DFT-r2SCAN gives Ba2CeF8 in C2/m a theoretical least direct gap of 2.27 eV.